First-principles data

CsLiTeBr4Cl2 (C2), at 8 GPa by TASK -> computed E_g 2.7 eV
Ga4C3 (R-3m) by vdW-DF-C09 (remark: doubtful: the gap is so narrow that the bands may be crossed or inverted) -> computed E_g 0.1 eV